transition-state theory on optB88-vdW//r²SCAN+rVV10 gives MoO2Cl2 adsorbed on a full inhibitor layer of butanethiol (bound by BuSH + OH* → C4H9S* + H2O; 5.8 per nm²), less one molecule per cell, on hydroxylated hexagonal La2O3(0001) slab with a surface OH concentration of 10.0 nm⁻² (in-plane cell area 1.20 nm², pressure of the gas 10 Pa) (remark: not checked against measurements; the slab has a lower form; the surface has many forms, and lower ones may exist; with estimated vibrations) a common logarithm of the fraction of sites occupied by the intact molecule at equilibrium at 400 °C, disregarding reactions of -8.1.
transition-state theory on r²SCAN+rVV10 gives MoCl5 adsorbed on a full inhibitor layer of (dimethylamino)trimethylsilane (bound by SiMe3(NMe2) → SiC3H9* + C2H6N*; 1.2 per nm²), less one molecule per cell, on W(110), with half a layer of O in threefold hollows (2×1) (1.70 nm² cell, gas at 10 Pa) (remark: not checked against measurements; with estimated vibrations) a common logarithm of the fraction of sites occupied by the intact molecule at equilibrium at 400 °C, disregarding reactions of 0.0.
transition-state theory on optB88-vdW//r²SCAN+rVV10 gives bis(cyclopentadienyl)ruthenium adsorbed on Mo(110), with half a layer of O in threefold hollows (2×1) (1.12 nm² cell, gas at 10 Pa) (remark: not checked against measurements) a common logarithm of the fraction of sites occupied by the intact molecule at equilibrium at 250 °C, disregarding reactions of -5.3.
transition-state theory on ωB97M-V//r²SCAN+rVV10 gives bis(ethylcyclopentadienyl)ruthenium adsorbed on a full inhibitor layer of butanethiol (bound by BuSH → C4H9S* + H*; 0.7 per nm²) on dried amorphous SiO2 with 1.4 × 10¹⁴ free OH/cm² and strained, exposed surface Si (in-plane cell area 1.45 nm², pressure of the gas 10 Pa) (remark: not checked against measurements; one patch of a glass that a learned potential made; the slab has a lower form; with estimated vibrations) a common logarithm of the fraction of sites occupied by the intact molecule at equilibrium at 250 °C, disregarding reactions of -4.9.
transition-state theory on r²SCAN+rVV10 predicts that tricarbonyl(trimethylenemethane)ruthenium adsorbed on a full inhibitor layer of phenylphosphonic acid (bound by PhPO3H2 → PC6H6O3* + ½ H2; 1.9 per nm²), less one molecule per cell, on clean (0001) facet of Ru (in-plane cell area 1.57 nm², pressure of the gas 10 Pa) (remark: not checked against measurements; with estimated vibrations) has a common logarithm of the fraction of sites occupied by the intact molecule at equilibrium at 250 °C, disregarding reactions of 0.0.
transition-state theory on r²SCAN+rVV10 gives H2O adsorbed on a full inhibitor layer of acetic acid (bound by AcOH → C2H3O2* + ½ H2; 6.8 per nm²) on clean (0001) facet of Co (in-plane cell area 1.47 nm², pressure of the gas 10 Pa) (remark: this method missed its lab check on layers' densities and losses) a common logarithm of the fraction of sites occupied by the intact molecule at equilibrium at 250 °C, disregarding reactions of -6.6.
transition-state theory on rev-vdW-DF2//r²SCAN+rVV10 gives MoCl5 adsorbed on a full inhibitor layer of (dimethylamino)trimethylsilane (bound by SiMe3(NMe2) → SiC5H14N* + ½ H2; 1.9 per nm²), less one molecule per cell, on bare cubic TaN(100), distorted (in-plane cell area 1.54 nm², pressure of the gas 10 Pa) (remark: not checked against measurements; its electronic state is in doubt; the ideal slab's distortion is peculiar to this cell; with estimated vibrations) a common logarithm of the fraction of sites occupied by the intact molecule at equilibrium at 400 °C, disregarding reactions of 0.0.
transition-state theory on rev-vdW-DF2//r²SCAN+rVV10 predicts that Mo(CO)6 adsorbed on a full inhibitor layer of aniline (bound by aniline → C6H6N* + ½ H2; 4.5 per nm²), less one molecule per cell, on clean TiN(100) (in-plane cell area 1.78 nm², pressure of the gas 10 Pa) (remark: not checked against measurements; its electronic state is in doubt; with estimated vibrations) has a common logarithm of the fraction of sites occupied by the intact molecule at equilibrium at 250 °C, disregarding reactions of -8.8.